First-principles data

Cs2As3 [Fmmm], neutral As interstitial, 30-atom cell
functional: Hartree-Fock
remark: doubtful: a hybrid seldom loses a moment, so this one has probably kept a false state from its start
cell spin magnetic moment: 0.000 μ_B
largest single-site spin moment (m_max): 0.003 μ_B

trigonal Al3InAs3Sb [P3m1], neutral As antisite on the Sb site (As_Sb), 32-atom supercell
functional: HSE06
computed largest Eg near the Fermi energy: 1.224 eV
computed occupied-unoccupied gap: 1.224 eV

tetragonal Al3NiRh2 [P4/mmm], (110) face, 8.4 Å thin film
functional: PET-MAD-S 1.6 (machine-learned potential)
surface formation energy: 1.9 J m-2

tetragonal Bi2Mn2Ra [I4/mmm], neutral Bi vacancy defect (Vac_Bi), 25-atom supercell
functional: PBEsol
remark: doubtful: a missing or small moment may come from starting with too little spin, or none
cell spin magnetic moment: 0.000 μ_B

monoclinic Hg3S2Se [Cm], neutral Hg vacancy defect (Vac_Hg) (next to 2 S and 2 Se), vs. pure elements, 36 atoms/cell
functional: HSE06
remark: doubtful: it includes the strain energy of another functional's geometry
formation energy E_f: 3.2 eV

triclinic Cd2MgSeTe2 [P1], I substituting for Se (I_Se) (next to 2 Cd and 2 Mg), substitution level 1/6
functional: r2SCAN
a: 4.582 Å
length of lattice vector b: 9.105 Å
cell parameter along the c axis: 10.13 Å
avg. dopant–NN distance (4 neighbors): 3.097 Å
volumetric strain based on volume per atom: 2.965 %

orthorhombic In2CuPd5 [Pbam], neutral N at an interstitial site (N_i), 32-atom supercell
functional: r2SCAN
mean density of states in a window of roughly ±0.4 eV centred on EF: 0.321 states/eV per atom

fergusonite lutetium orthoniobate [C2/c], P substituting for O (P_O) (4-fold site), 12.5% P substitution
functional: AM05
cell spin magnetic moment: 0.999 μ_B
largest single-site spin moment (m_max): 0.281 μ_B

tetragonal Co2YGe2 [I4/mmm], (100) face, 7.8 Å thin film
functional: PBEsol
computed energy gap: 0.0 eV

orthorhombic Fe3Cr5 [Cmmm]
functional: PBEsol
magnetic moment: 0.7 μB per atom

cubic InIrZrMg [F-43m]
functional: MACE-MPA-0 (machine-learned potential)
mean atomic volume: 18 Å^3/atom

orthorhombic vanadium(II) selenide [Cmcm], Sn substituting for vanadium (Sn_V), substitution level 1/16
functional: PBEsol
cell spin magnetic moment: 3 μ_B
largest single-site spin moment (m_max): 2.206 μ_B

monoclinic Ca5SrS6 [C2/m], (010) face, 18.1 Å thin film
functional: r2SCAN
IP: 4.7 eV

monoclinic Zn4Cd2S2Te3Se [Cm]
functional: PBEsol
formation energy from the elements: -0.5 eV/atom

monoclinic TiSiGe [Pm]
functional: r2SCAN
Hill shear modulus: 97.38 GPa
Young's modulus (Voigt–Reuss–Hill average): 231.9 GPa
ΔE_mix vs. Cmcm TiSi2 and Cmcm TiGe2: 24.02 meV per atom
νH: 0.191
aggregate compressional wave velocity VP: 6.847 km s⁻¹
transverse elastic wave velocity in the polycrystal: 4.232 km s⁻¹

hexagonal Zr2Hf [P6/mmm], (10-10) face, 8.6 Å thin film
functional: PBEsol
surface formation energy: 2.1 J m-2

HfTeH2 [R3m], As substituting for Te, 1 in 16
functional: HSE06
computed largest Eg near the Fermi energy: 0.714 eV
computed occupied-unoccupied gap: 0.000 eV

LuAuAl [P31m], Ga substituting for Al, 1 in 9
functional: HSE06
remark: doubtful: it includes the strain energy of another functional's geometry
substitutional energy: 0.1 eV

tetragonal Co2CaBP [I4mm], Fe substituting for Co (Fe_Co), substitution level 1/10
functional: PBEsol+DMFT
largest lasting magnetic moment of any d shell in the paramagnetic regime: 0.146 μ_B
instantaneous d-shell moment (maximum over sites): 1.667 μ_B

monoclinic SnSe5 [C2/m], sheet, number of layers: 2
functional: HSE12s
CBM depth below vacuum: 5.1 eV

hexagonal AlZrMg [P-62m], (10-10) face, 20.4 Å thin film
functional: HSE06
remark: doubtful: it includes the strain energy of another functional's geometry
surface formation energy: 1.6 J m-2

rhombohedral PbNa2GeCl6 [R3]
functional: PBEsol
hole effective mass (harmonic mean over directions): 0.663 m0
Hill shear modulus: 6.27 GPa
Young's modulus (Voigt–Reuss–Hill average): 16.98 GPa
c11: 25.67 GPa
c12: 16.25 GPa
c13: 15.82 GPa

monoclinic CdZnMg2S4 [Cm]
functional: SG4
remark: doubtful: it includes the strain energy of another functional's geometry
formation energy from the elements: -1.0 eV/atom

cubic CrMo [Pm-3m]
functional: HSE06
computed energy gap: 0.0 eV